Computed values

Compound, Symmetry, Method, Remark, Enthalpy of mixing ΔH_mix from the I4/mmm end members ZrPt8 and ZrPd8 [meV/atom]
Pd4 Pt4 Zr1, Cm, LDA, doubtful: it includes the strain energy of another functional's geometry, -20.61